First-principles data

amorphous SiO<sub>2</sub> with 4.1 OH/nm², (cyclopentadienyl)tris(dimethylamido)hafnium adsorbed on a full inhibitor layer of pivalic acid (bound by tBuCOOH + OH* → C5H9O2* + H2O; 2.8 per nm²), in-plane cell area 1.45 nm², pressure of the gas 10 Pa
functional: transition-state theory on HSE06-D3(BJ)//r2SCAN+rVV10
remark: not checked against measurements; one patch of a glass that a learned potential made; the slab has a lower form; with estimated vibrations
log10(θ) at adsorption-desorption equilibrium for the intact molecule, 250 °C, reactions ignored: -7.0

amorphous WO3 with 4.1 OH per nm² (a model of tungsten's native oxide), carrying the product of Mo(CO)6 → Mo(CO)5* + CO, H2 adsorbed, 1.46 nm² cell, gas at 10 Pa
functional: transition-state theory on HSE06-D3(BJ)//r2SCAN+rVV10
remark: not checked against measurements; one patch of a glass that a learned potential made; the precursor's own reaction is doubtful
log10(θ) at adsorption-desorption equilibrium for the intact molecule, 250 °C, reactions ignored: -7.2

amorphous Si<sub>3</sub>N<sub>4</sub> with surface densities of 4.3 NH<sub>2</sub> and 4.3 NH per nm², Mo(CO)6 adsorbed on a full inhibitor layer of acetylacetone (enol) (bound by Hacac + NH2* → C5H7O2* + NH3; 3.4 per nm²), less one molecule per cell,, in-plane cell area 1.16 nm², pressure of the gas 10 Pa
functional: transition-state theory on rev-vdW-DF2//r2SCAN+rVV10
remark: not checked against measurements; one patch of a glass that a learned potential made; the slab has a lower form; with estimated vibrations
log10(θ) at adsorption-desorption equilibrium for the intact molecule, 250 °C, reactions ignored: -8.1

bare C54-TiSi<sub>2</sub>(001) slab, HfCl4 adsorbed on a full inhibitor layer of bis(dimethylamino)dimethylsilane (bound by SiMe2(NMe2)2 → SiC4H12N* + C2H6N*; 1.3 per nm²), less one molecule per cell,, in-plane cell area 1.57 nm², pressure of the gas 10 Pa
functional: transition-state theory on r2SCAN+rVV10
remark: not checked against measurements; the slab has a lower form; with estimated vibrations
log10(θ) at adsorption-desorption equilibrium for the intact molecule, 250 °C, reactions ignored: 0.0

TiN(100) (clean surface), tetrakis(dimethylamido)molybdenum adsorbed on a full inhibitor layer of aniline (bound by aniline → C6H6N* + ½ H2; 4.5 per nm²), in-plane cell area 1.78 nm², pressure of the gas 10 Pa
functional: transition-state theory on r2SCAN+rVV10
remark: not checked against measurements; its electronic state is in doubt; with estimated vibrations
log10(θ) at adsorption-desorption equilibrium for the intact molecule, 250 °C, reactions ignored: -9.2

clean copper (111) surface, (cyclopentadienyl)tris(dimethylamido)hafnium adsorbed on a full inhibitor layer of methanethiol (bound by MeSH → CH3S* + ½ H2; 6.1 per nm²), in-plane cell area 1.48 nm², pressure of the gas 10 Pa
functional: transition-state theory on r2SCAN+rVV10
remark: not checked against measurements; with estimated vibrations
log10(θ) at adsorption-desorption equilibrium for the intact molecule, 250 °C, reactions ignored: -8.9

bare Ru(0001), H2 adsorbed, 1.01 nm² cell, gas at 10 Pa
functional: transition-state theory on optB88-vdW//r2SCAN+rVV10
remark: not checked against measurements; the adsorbed molecule has a nearly broken bond
log10(θ) at adsorption-desorption equilibrium for the intact molecule, 250 °C, reactions ignored: -5.8

amorphous Al<sub>2</sub>O<sub>3</sub> with 7.2 OH/nm², tricarbonyl(trimethylenemethane)ruthenium adsorbed on a full inhibitor layer of acetic acid (bound by AcOH + OH* → C2H3O2* + H2O; 5.4 per nm²), less one molecule per cell,, in-plane cell area 1.11 nm², pressure of the gas 10 Pa
functional: transition-state theory on rev-vdW-DF2//r2SCAN+rVV10
remark: not checked against measurements; one patch of a glass that a learned potential made; the reference layer relaxed to a lower form; the slab has a lower form; with estimated vibrations
log10(θ) at adsorption-desorption equilibrium for the intact molecule, 250 °C, reactions ignored: -9.8

clean molybdenum (110) surface, Mo(CO)6 adsorbed on a full inhibitor layer of butanethiol (bound by BuSH → C4H9S* + ½ H2; 5.9 per nm²), in-plane cell area 1.54 nm², pressure of the gas 10 Pa
functional: transition-state theory on r2SCAN+rVV10
remark: not checked against measurements; with estimated vibrations
log10(θ) at adsorption-desorption equilibrium for the intact molecule, 250 °C, reactions ignored: -9.6

amorphous Ta<sub>2</sub>O<sub>5</sub> with 4.7 OH/nm², (dimethylamino)trimethylsilane adsorbed, in-plane cell area 1.27 nm², pressure of the gas 10 Pa
functional: transition-state theory on HSE06-D3(BJ)//r2SCAN+rVV10
remark: not checked against measurements; one patch of a glass that a learned potential made; the slab has a lower form
log10(θ) at adsorption-desorption equilibrium for the intact molecule, 250 °C, reactions ignored: -3.3

amorphous HfO<sub>2</sub> with 6.7 OH/nm², dichlorobis(cyclopentadienyl)hafnium adsorbed on a full inhibitor layer of (dimethylamino)trimethylsilane (bound by SiMe3(NMe2) + H* → SiC3H9* + C2H7N; 2.5 per nm²), less one molecule per cell,, in-plane cell area 1.19 nm², pressure of the gas 10 Pa
functional: transition-state theory on rev-vdW-DF2//r2SCAN+rVV10
remark: not checked against measurements; one patch of a glass that a learned potential made; with estimated vibrations
log10(θ) at adsorption-desorption equilibrium for the intact molecule, 250 °C, reactions ignored: -5.6

hydroxylated monoclinic ZrO<sub>2</sub> (-111) surface with a bridging OH density of 4.5 nm⁻², H2O adsorbed on a full inhibitor layer of acetylacetone (enol) (bound by Hacac + OH* → C5H7O2* + H2O; 3.0 per nm²), in-plane cell area 1.33 nm², pressure of the gas 10 Pa
functional: transition-state theory on r2SCAN+rVV10
remark: this method missed its lab check on layers' densities and losses
log10(θ) at adsorption-desorption equilibrium for the intact molecule, 250 °C, reactions ignored: -4.6